aqueous-phase Ge–Si bond scission by OH⁻ in the Ge(OSiH$_3$)(SiH$_3$)$_2$-SiH$_3$ model cluster for SiGe under native oxide, 3 further explicit waters, etchant at 1 mol/L, associative path / ωB97M-V/SMD//B3LYP-D4 (remark: this method missed its lab check) / electronic energy of the reactant complex relative to the separated reactants: -32.7 kJ/mol / electronic energy of the first transition state relative to the separated reactants (Ge-O forms and H transfer): -36.2 kJ/mol / electronic energy of the first intermediate relative to the separated reactants (adduct): -63.5 kJ/mol / electronic energy of the second intermediate relative to the separated reactants (with the bond broken and a new group on the center): 15.5 kJ/mol / electronic energy of the third transition state relative to the separated reactants (H transfer): 36.2 kJ/mol / electronic energy of the product complex relative to the separated reactants: -60.2 kJ/mol
F⁻-mediated splitting of B(OH)$_2$-NHSiH$_3$ (SiBN model cluster) at its B–N bond under aqueous conditions, 3 further explicit waters, etchant at 1 mol/L, associative path / ωB97M-V/SMD//B3LYP-D4 (remark: this method missed its lab check) / electronic energy of the reactant complex relative to the separated reactants: -46.0 kJ/mol / electronic energy of the first transition state relative to the separated reactants (B-F forms): -3.2 kJ/mol / electronic energy of the first intermediate relative to the separated reactants (adduct): -29.3 kJ/mol / electronic energy of the second transition state relative to the separated reactants (H transfer): 2.9 kJ/mol / electronic energy of the second intermediate relative to the separated reactants (adduct): -3.2 kJ/mol / electronic energy of the third transition state relative to the separated reactants (H transfer): 14.5 kJ/mol
the aqueous cleavage of the Si-N bond of Si(NHSiH3)2(OH)-NHSiH3 (a cluster model of silicon nitride) by water, 3 further explicit waters, in pure water, direct path with no adduct / ωB97M-V/SMD//B3LYP-D4 (remark: this method missed its lab check) / electronic energy of the reactant complex relative to the separated reactants: -36.9 kJ/mol / electronic energy of the transition state relative to the separated reactants (Si-O forms, Si-N breaks and 3 H transfers): 45.7 kJ/mol / electronic energy of the product complex relative to the separated reactants: -67.1 kJ/mol
aqueous Si(CH$_2$SiH$_3$)F$_2$-CH$_2$SiH$_3$ + H$_3$O⁺ acid hydrolysis reaction (Si–C cleavage, cluster model of SiC or SiCO), 3 further explicit waters, etchant at 1 mol/L, direct path with no adduct / ωB97M-V/SMD//B3LYP-D4 (remark: this method missed its lab check; probably too high, as the hydronium must stay beside the bond) / electronic energy of the reactant complex relative to the separated reactants: -23.4 kJ/mol / electronic energy of the first transition state relative to the separated reactants (H transfer): 130.6 kJ/mol / electronic energy of the intermediate relative to the separated reactants (with the bond whole): 126.3 kJ/mol / electronic energy of the second transition state relative to the separated reactants (Si-O forms, Si-C breaks and H transfer): 134.3 kJ/mol / electronic energy of the product complex relative to the separated reactants: -101.1 kJ/mol
hydrolysis of Si(OH)$_2$F–OSi(OH)$_3$ (a cluster mimicking SiO$_2$) at the Si–O bond promoted by HF(aq), 3 further explicit waters, etchant at 1 mol/L, associative path / ωB97M-V/SMD//B3LYP-D4 (remark: this method missed its lab check) / electronic energy of the reactant complex relative to the separated reactants: -66.4 kJ/mol / electronic energy of the first transition state relative to the separated reactants (Si-O forms): -40.0 kJ/mol / electronic energy of the intermediate relative to the separated reactants (adduct): -43.3 kJ/mol / electronic energy of the second transition state relative to the separated reactants (Si-O breaks and 3 H transfers): 12.2 kJ/mol / electronic energy of the product complex relative to the separated reactants: -44.0 kJ/mol
Ge(OH)$_3$–OGe(OH)$_3$ + H$_3$O⁺(aq) (Ge–O acid hydrolysis, GeO$_2$ cluster model), 3 further explicit waters, etchant at 1 mol/L, associative path / ωB97M-V/SMD//B3LYP-D4 (remark: this method missed its lab check; probably too high, as the hydronium must stay beside the bond) / electronic energy of the reactant complex relative to the separated reactants: -60.4 kJ/mol / electronic energy of the first transition state relative to the separated reactants (Ge-O forms): -39.4 kJ/mol / electronic energy of the first intermediate relative to the separated reactants (adduct): -43.2 kJ/mol / electronic energy of the second transition state relative to the separated reactants (H transfer): -31.2 kJ/mol / electronic energy of the second intermediate relative to the separated reactants (adduct): -34.5 kJ/mol / electronic energy of the third transition state relative to the separated reactants (H transfer): -19.5 kJ/mol
In(OH)$_2$(H$_2$O)–SbH$_2$ + H$_3$O⁺(aq) (In–Sb acid hydrolysis, InSb cluster model), 3 further explicit waters, etchant at 1 mol/L, hydrolysis / ωB97M-V/SMD//B3LYP-D4 (remark: this method missed its lab check; includes the metal's uptake of water; the metal may hold too few waters) / electronic energy of the reactant complex relative to the separated reactants: -122.1 kJ/mol / electronic energy of the first transition state relative to the separated reactants (3 H transfers): 22.4 kJ/mol / electronic energy of the intermediate relative to the separated reactants (with the bond whole and no new group other than water on the metal): -28.7 kJ/mol / electronic energy of the second transition state relative to the separated reactants (In-Sb breaks): -7.2 kJ/mol / electronic energy of the product complex relative to the separated reactants: -37.1 kJ/mol
the aqueous cleavage of the Si-O bond of Si(OH)3-OTi(OH)3 (a cluster model of a silicate of Ti) by H3PO4, 3 further explicit waters, etchant at 1 mol/L, associative path / ωB97M-V/SMD//B3LYP-D4 (remark: this method missed its lab check; includes the metal's uptake of water; the metal may hold too few waters; forms with a further bridge, which can be much lower, were left out) / electronic energy of the reactant complex relative to the separated reactants: -71.4 kJ/mol / electronic energy of the first transition state relative to the separated reactants (Si-O forms): -23.7 kJ/mol / electronic energy of the first intermediate relative to the separated reactants (adduct): -30.7 kJ/mol / electronic energy of the second transition state relative to the separated reactants (H transfer): -1.1 kJ/mol / electronic energy of the second intermediate relative to the separated reactants (adduct): -26.6 kJ/mol / electronic energy of the third transition state relative to the separated reactants (Si-O breaks and H transfer): -6.4 kJ/mol
the aqueous cleavage of the Si-Si bond of SiHF2-SiH3 (a cluster model of silicon) by F⁻, 3 further explicit waters, etchant at 1 mol/L, associative path / ωB97M-V/SMD//B3LYP-D4 (remark: this method missed its lab check) / electronic energy of the reactant complex relative to the separated reactants: -36.1 kJ/mol / electronic energy of the first transition state relative to the separated reactants (Si-F forms): -28.4 kJ/mol / electronic energy of the first intermediate relative to the separated reactants (adduct): -82.8 kJ/mol / electronic energy of the second transition state relative to the separated reactants (Si-O forms): -57.0 kJ/mol / electronic energy of the second intermediate relative to the separated reactants (adduct): -59.9 kJ/mol / electronic energy of the third transition state relative to the separated reactants (Si-Si breaks): -17.7 kJ/mol
the aqueous cleavage of the Sn-O bond of Sn(OH)2F-OSn(OH)3 (a cluster model of SnO2) by OH⁻, 3 further explicit waters, etchant at 1 mol/L, hydrolysis / ωB97M-V/SMD//B3LYP-D4 (remark: this method missed its lab check; includes the metal's uptake of water; the metal may hold too few waters; forms with a further bridge, which can be much lower, were left out) / electronic energy of the reactant complex relative to the separated reactants: -252.6 kJ/mol / electronic energy of the transition state relative to the separated reactants (Sn-O breaks): -206.8 kJ/mol / electronic energy of the product complex relative to the separated reactants: -225.9 kJ/mol
hydrolysis of Si(OSiH$_3$)F$_2$–OSiH$_3$ (a cluster mimicking SiO$_2$) at the Si–O bond promoted by NH$_3$(aq), 3 further explicit waters, etchant at 1 mol/L, associative path / ωB97M-V/SMD//B3LYP-D4 (remark: this method missed its lab check) / electronic energy of the reactant complex relative to the separated reactants: -34.6 kJ/mol / electronic energy of the first transition state relative to the separated reactants (Si-O forms and H transfer): -29.7 kJ/mol / electronic energy of the intermediate relative to the separated reactants (adduct): -101.0 kJ/mol / electronic energy of the second transition state relative to the separated reactants (Si-O breaks): -39.3 kJ/mol / electronic energy of the product complex relative to the separated reactants: -92.5 kJ/mol
the aqueous cleavage of the Ge-Ge bond of Ge(GeH3)F2-GeH3 (a cluster model of germanium) by HF, 3 further explicit waters, etchant at 1 mol/L, direct path with no adduct / ωB97M-V/SMD//B3LYP-D4 (remark: this method missed its lab check) / electronic energy of the reactant complex relative to the separated reactants: -25.4 kJ/mol / electronic energy of the intermediate relative to the separated reactants (with the bond broken and a new group on the center): 93.5 kJ/mol / electronic energy of the second transition state relative to the separated reactants (2 H transfers): 102.4 kJ/mol / electronic energy of the product complex relative to the separated reactants: -40.7 kJ/mol
wet-etch reaction in which HF in water breaks the Si-Si bond of silicon modeled as a Si(OH)$_3$-SiH$_3$ cluster, 4 further explicit waters, etchant at 1 mol/L, associative path / ωB97M-V/SMD//B3LYP-D4 (remark: this method missed its lab check) / electronic energy of the reactant complex relative to the separated reactants: -44.2 kJ/mol / electronic energy of the first transition state relative to the separated reactants (Si-F forms): -14.5 kJ/mol / electronic energy of the first intermediate relative to the separated reactants (adduct): -35.0 kJ/mol / electronic energy of the second transition state relative to the separated reactants (Si-Si breaks): 7.9 kJ/mol / electronic energy of the second intermediate relative to the separated reactants (with the bond broken and a new group on the center): -5.8 kJ/mol / electronic energy of the third transition state relative to the separated reactants (H transfer): 2.7 kJ/mol
Ge–Cl bond-breaking reaction of Ge(OH)$_3$-Cl with HF in water, 3 further explicit waters, etchant at 1 mol/L, associative path / ωB97M-V/SMD//B3LYP-D4 (remark: this method missed its lab check) / electronic energy of the reactant complex relative to the separated reactants: -35.3 kJ/mol / electronic energy of the first transition state relative to the separated reactants (Ge-F forms and H transfer): -27.6 kJ/mol / electronic energy of the first intermediate relative to the separated reactants (adduct): -62.1 kJ/mol / electronic energy of the second transition state relative to the separated reactants (H transfer): -48.3 kJ/mol / electronic energy of the second intermediate relative to the separated reactants (adduct): -55.8 kJ/mol / electronic energy of the third transition state relative to the separated reactants (Ge-Cl breaks and H transfer): -32.8 kJ/mol
the aqueous oxidation of the Ge-H bond of Ge(SiH3)(OH)2-H (a cluster model of SiGe) by HO2⁻, 3 further explicit waters, etchant at 1 mol/L, one-step oxidation / ωB97M-V/SMD//B3LYP-D4 (remark: this method missed its lab check) / electronic energy of the reactant complex relative to the separated reactants: -50.0 kJ/mol / electronic energy of the product complex relative to the separated reactants: -443.6 kJ/mol
the aqueous oxidation of the Si-As bond of Si(OH)3-AsH2 (a cluster model of arsenic-doped silicon) by peracetic acid, 3 further explicit waters, etchant at 1 mol/L, multistep oxidation / ωB97M-V/SMD//B3LYP-D4 (remark: this method missed its lab check) / electronic energy of the reactant complex relative to the separated reactants: -42.0 kJ/mol / electronic energy of the first transition state relative to the separated reactants (As-O forms and O-O breaks): 27.5 kJ/mol / electronic energy of the first intermediate relative to the separated reactants (with the bond whole after the oxidant has split): -307.2 kJ/mol / electronic energy of the second transition state relative to the separated reactants (Si-O forms): -293.3 kJ/mol / electronic energy of the second intermediate relative to the separated reactants (adduct after the oxidant has split): -326.1 kJ/mol / electronic energy of the third transition state relative to the separated reactants (Si-As breaks): -313.0 kJ/mol
aqueous cleavage of the Si-N bond of Si(NH2)2-NH in the ring Si(NH2)2NH(SiH2NH) (a cluster model of silicon nitride) by F⁻, 3 further explicit waters, etchant at 1 mol/L, associative path / ωB97M-V/SMD//B3LYP-D4 (remark: this method missed its lab check) / electronic energy of the reactant complex relative to the separated reactants: -36.3 kJ/mol / electronic energy of the first transition state relative to the separated reactants (Si-F forms): -17.1 kJ/mol / electronic energy of the first intermediate relative to the separated reactants (adduct): -54.2 kJ/mol / electronic energy of the second transition state relative to the separated reactants (H transfer): -35.4 kJ/mol / electronic energy of the second intermediate relative to the separated reactants (adduct): -51.5 kJ/mol / electronic energy of the third transition state relative to the separated reactants (Si-N breaks and H transfer): -44.9 kJ/mol
wet-etch step in which HF and H$_3$O⁺ in water jointly break the V-O bond of the V$_2$O$_5$ cluster model VO(OH)$_2$-OVO(OH)$_2$, 3 further explicit waters, etchant at 1 mol/L, its parts already together, a path on which the metal first binds the new group / ωB97M-V/SMD//B3LYP-D4 (remark: this method missed its lab check; includes the metal's uptake of water; the metal may hold too few waters; forms with a further bridge, which can be much lower, were left out) / electronic energy of the reactant complex relative to the separated reactants: -53.8 kJ/mol / electronic energy of the first transition state relative to the separated reactants (V-F forms and H transfer): -29.0 kJ/mol / electronic energy of the first intermediate relative to the separated reactants (with the bond whole and a new group other than water on the metal): -76.9 kJ/mol / electronic energy of the second transition state relative to the separated reactants (H transfer): -41.9 kJ/mol / electronic energy of the second intermediate relative to the separated reactants (with the bond whole and a new group other than water on the metal): -48.4 kJ/mol / electronic energy of the third transition state relative to the separated reactants (V-O breaks): -32.9 kJ/mol
H$_2$SO$_4$-mediated Al–N bond scission in the AlN model cluster Al(OH)$_2$(H$_2$O)-NHAl(OH)$_2$(H$_2$O) in water, 3 further explicit waters, etchant at 1 mol/L, its parts already together, a path on which the metal first binds the new group / ωB97M-V/SMD//B3LYP-D4 (remark: this method missed its lab check; includes the metal's uptake of water; the metal may hold too few waters; forms with a further bridge, which can be much lower, were left out) / electronic energy of the reactant complex relative to the separated reactants: -105.1 kJ/mol / electronic energy of the first transition state relative to the separated reactants (Al-O forms and H transfer): -104.9 kJ/mol / electronic energy of the intermediate relative to the separated reactants (with the bond whole and a new group other than water on the metal): -189.4 kJ/mol / electronic energy of the second transition state relative to the separated reactants (Al-N breaks): -78.6 kJ/mol / electronic energy of the product complex relative to the separated reactants: -165.0 kJ/mol
the aqueous cleavage of the Si-H bond of SiH(SiH3)2-H (a cluster model of silicon) by HO2⁻ (keeping its O-O bond), 3 further explicit waters, etchant at 1 mol/L, associative path / ωB97M-V/SMD//B3LYP-D4 (remark: this method missed its lab check) / electronic energy of the reactant complex relative to the separated reactants: -29.4 kJ/mol / electronic energy of the first transition state relative to the separated reactants (Si-O forms): -28.6 kJ/mol / electronic energy of the intermediate relative to the separated reactants (adduct): -35.0 kJ/mol / electronic energy of the second transition state relative to the separated reactants (Si-H breaks and H transfer): 28.7 kJ/mol / electronic energy of the product complex relative to the separated reactants: -55.7 kJ/mol
aqueous cleavage of the Si-H bond of Si(OH)-H on an edge of a ten-atom cage cut from silicon and capped with H, as on a (100) face (a cluster model of silicon) by HF2⁻, 3 further explicit waters, etchant at 1 mol/L, associative path / ωB97M-V/SMD//B3LYP-D4 (remark: this method missed its lab check) / electronic energy of the reactant complex relative to the separated reactants: -40.8 kJ/mol / electronic energy of the first transition state relative to the separated reactants (Si-F forms and 2 H transfers): -16.2 kJ/mol / electronic energy of the intermediate relative to the separated reactants (adduct): -29.2 kJ/mol / electronic energy of the second transition state relative to the separated reactants (Si-H breaks and 2 H transfers): 29.5 kJ/mol / electronic energy of the product complex relative to the separated reactants: -99.5 kJ/mol
the aqueous cleavage of the Si-N bond of Si(NH2)3-NHSi(OH)3 (a cluster model of silicon nitride) by HF with H3O⁺, 3 further explicit waters, etchant at 1 mol/L, its parts already together, associative path / ωB97M-V/SMD//B3LYP-D4 (remark: this method missed its lab check) / electronic energy of the reactant complex relative to the separated reactants: -112.9 kJ/mol / electronic energy of the first transition state relative to the separated reactants (Si-F forms): -100.4 kJ/mol / electronic energy of the first intermediate relative to the separated reactants (adduct): -213.3 kJ/mol / electronic energy of the second transition state relative to the separated reactants (Si-O forms): -159.6 kJ/mol / electronic energy of the second intermediate relative to the separated reactants (adduct): -177.1 kJ/mol / electronic energy of the third transition state relative to the separated reactants (H transfer): -172.4 kJ/mol
cleavage of the P–O bond in PH(O)(OCH$_2$CH$_3$)-OCH$_2$CH$_3$ by aqueous OH⁻, 3 further explicit waters, etchant at 1 mol/L, associative path / ωB97M-V/SMD//B3LYP-D4 (remark: this method missed its lab check) / electronic energy of the reactant complex relative to the separated reactants: -34.8 kJ/mol / electronic energy of the first transition state relative to the separated reactants (P-O forms): -1.5 kJ/mol / electronic energy of the intermediate relative to the separated reactants (adduct): -34.3 kJ/mol / electronic energy of the second transition state relative to the separated reactants (P-O breaks and 2 H transfers): -19.4 kJ/mol / electronic energy of the product complex relative to the separated reactants: -141.7 kJ/mol
Si–Si bond cleavage in the SiGe cluster model SiH$_2$(OH)-Si(GeH$_3$)$_3$ by HF$_2$⁻ in aqueous solution, 3 further explicit waters, etchant at 1 mol/L, associative path / ωB97M-V/SMD//B3LYP-D4 (remark: this method missed its lab check) / electronic energy of the reactant complex relative to the separated reactants: -38.8 kJ/mol / electronic energy of the first transition state relative to the separated reactants (Si-F forms): -15.6 kJ/mol / electronic energy of the first intermediate relative to the separated reactants (adduct): -39.6 kJ/mol / electronic energy of the second transition state relative to the separated reactants (Si-Si breaks): -31.0 kJ/mol / electronic energy of the second intermediate relative to the separated reactants (with the bond broken and a new group on the center): -40.2 kJ/mol / electronic energy of the third transition state relative to the separated reactants (H transfer): -24.4 kJ/mol